DFT results

We ran BEEF-vdW on Co2ZrSiGe (Cmmm, #65) (1/1 SL) (remark: doubtful: it includes the strain energy of another functional's geometry) and found that its E_form is -0.59 eV per atom.
We ran SevenNet-l3i5 (machine-learned potential) on lithium borocarbide (LiBC) (P63/mmc, #194) and found that its cell volume per atom is 7.7 A^3/atom.
We ran r2SCAN+D3(BJ) on HfTiSeTe3 (Pm) and found that its avg. distance from Hf to its 6 NNs is 2.818 Å.
As measured, TaSeS (1T, P-3m1) has a band gap of 0 eV (a metal, no gap). We ran MS-B86bl on TaSeS (R3m) (1 + 1 superlattice) and found that its calculated electronic band gap is 0.00 eV.
When CaSi2 (C12, R-3m) is measured, the formation enthalpy is -151 kJ/mol, or -0.522 eV/atom (298 K). We ran RPA@r2SCAN on AlB2-type calcium disilicide and found that its E_form is -0.21 eV per atom.
When ordered ZnSe0.5S0.5 (P-4m2, #115) (1/1 SL) is calculated with r2SCAN+D3(BJ), the cell volume per atom is 20.8 A^3/atom.
We ran DFT-LDA on ordered Ba0.5Sr0.5MgSi (P4mm, #99) (remark: doubtful: it includes the strain energy of another functional's geometry) and found that its E_form is -0.43 eV per atom.
When ordered Ta0.5Nb0.5Cr2 (F-43m, #216) is calculated with GGA-PBEsol, the density of states within about 0.4 eV of the Fermi energy is 1.095 states/eV per atom.